First-principles data

(11-20) rhombohedral Mg3N2 surface [R-3c], d_slab = 5.4 Å by DFT-PBEsol -> surface formation energy 1.6 J m⁻²
(100) tetragonal PdRh2La2 surface [P4/mbm], d_slab = 11.0 Å by HISS (remark: doubtful: it includes the strain energy of another functional's geometry) -> surface formation energy 1.0 J m⁻²
MgYCuP2 [P3m1], (11-20) surface, 12.0 Å film by r2SCAN+D3(BJ) -> surface formation energy 1.4 J m⁻²
(010) monoclinic Sn2Si5C surface [Cm], d_slab = 9.6 Å by DFT-PBEsol -> surface formation energy 1.2 J m⁻²
(100) monoclinic SnCdK2S4 surface [C2], d_slab = 14.2 Å by MACE-MPA-0 (machine-learned potential) -> surface formation energy 0.2 J m⁻²
(110) monoclinic Zn2AuLa8 surface [C2/m], d_slab = 10.0 Å by r2SCAN+D3(BJ) -> surface formation energy 1.1 J m⁻²
(10-10) hexagonal Cu5Au surface [P-62m], d_slab = 15.6 Å by WC (remark: doubtful: it includes the strain energy of another functional's geometry) -> surface formation energy 1.6 J m⁻²
Sc6Sn2O [Fm-3m], (111) surface, 5.1 Å film by DFT-r2SCAN -> surface formation energy 1.2 J m⁻²
(110) tetragonal ZnAgZr4 surface [P4/mmm], d_slab = 9.2 Å by HISS+SOC (remark: doubtful: it includes the strain energy of another functional's geometry) -> surface formation energy 1.9 J m⁻²
(100) triclinic Au3LaAs2 surface [P-1], d_slab = 8.4 Å by DFT-r2SCAN (remark: doubtful: it includes the strain energy of another functional's geometry) -> surface formation energy 0.6 J m⁻²
(11-20) rhombohedral GaInO2 surface [R-3m], d_slab = 7.5 Å by r2SCAN+D3(BJ)-ATM (remark: doubtful: it includes the strain energy of another functional's geometry) -> surface formation energy 1.5 J m⁻²
(11-20) rhombohedral GaCr2C surface [R-3m], d_slab = 5.7 Å by HSE12 (remark: doubtful: it includes the strain energy of another functional's geometry) -> surface formation energy 1.7 J m⁻²
RhCoZnAl [F-43m], (110) surface, 8.2 Å film by DFT-PBEsol -> surface formation energy 2.2 J m⁻²
(001) orthorhombic Au3Y2La3 surface [Immm], d_slab = 10.9 Å by DFT-PBEsol -> surface formation energy 1.4 J m⁻²
(110) L10 RhV surface, d_slab = 21.0 Å by HISS (remark: doubtful: it includes the strain energy of another functional's geometry) -> surface formation energy 2.6 J m⁻²
(11-20) trigonal SnPb2SeTe2 surface [P3m1], d_slab = 4.4 Å by DFT-r2SCAN -> surface formation energy 0.2 J m⁻²
(001) tetragonal ZnRh2 surface [I4/mmm], d_slab = 16.4 Å by DFT-PBEsol -> surface formation energy 2.9 J m⁻²
IrSnSe [P21/c], (001) surface, 8.9 Å film by DFT-r2SCAN -> surface formation energy 1.0 J m⁻²
(001) cubic HfCdF6 surface [Fm-3m], d_slab = 8.4 Å by DFT-HSE06 -> surface formation energy 0.3 J m⁻²
(001) orthorhombic Al2CuPd6 surface [Fmmm], d_slab = 6.1 Å by DFT (LDA) (remark: doubtful: it includes the strain energy of another functional's geometry) -> surface formation energy 2.0 J m⁻²
(10-10) hexagonal IrBaO3 surface [P6_3mc], d_slab = 4.9 Å by DFT-PBEsol -> surface formation energy 0.5 J m⁻²
Hf2WTiC4 [R3m], (11-20) surface, 4.7 Å film by DFT-r2SCAN -> surface formation energy 3.6 J m⁻²
(001) orthorhombic PtZrGe surface [Pnma], d_slab = 3.8 Å by DFT-HSE06 (remark: doubtful: it includes the strain energy of another functional's geometry) -> surface formation energy 2.1 J m⁻²
(001) orthorhombic TaAsTe surface [Immm], d_slab = 19.3 Å by DFT-r2SCAN -> surface formation energy 1.2 J m⁻²
(110) orthorhombic GaPd2Y surface [Pnma], d_slab = 7.6 Å by PET-OMAD-S (machine-learned potential) -> surface formation energy 1.3 J m⁻²
(110) cubic ZnCoY2 surface [Fm-3m], d_slab = 9.6 Å by r2SCAN+rVV10 (remark: doubtful: it includes the strain energy of another functional's geometry) -> surface formation energy 1.3 J m⁻²
(100) tetragonal MnSrSb2 surface [P4/nmm], d_slab = 6.5 Å by DFT-PBEsol (remark: not the ground state) -> surface formation energy 0.7 J m⁻²
(11-20) hexagonal TlYSSe surface [P6_3mc], d_slab = 6.0 Å by HISS (remark: doubtful: it includes the strain energy of another functional's geometry) -> surface formation energy 0.7 J m⁻²
NiHfAs2 [Pnma], (001) surface, 6.5 Å film by optB88-vdW (remark: doubtful: it includes the strain energy of another functional's geometry) -> surface formation energy 1.3 J m⁻²
(111) bcc V surface, d_slab = 16.2 Å by DFT-HSE06 (remark: doubtful: it includes the strain energy of another functional's geometry) -> surface formation energy 2.8 J m⁻² [measured: V (bcc, Im-3m): mean surface energy = 2.5 J/m²]
(100) tetragonal AgPt8 surface [I4/mmm], d_slab = 10.1 Å by EAM (force field) -> surface formation energy 2.2 J m⁻²
(10-10) hexagonal Al3NiTi2 surface [P6_3/mmc], d_slab = 4.4 Å by DFT-HSE06 (remark: doubtful: it includes the strain energy of another functional's geometry) -> surface formation energy 1.8 J m⁻²